Calculations on RbIF2 [R-3m, No. 166] with SevenNet-0 (machine-learned potential) yield a softest optical mode frequency at q = 0 (negative if unstable) of 50.98 cm^-1.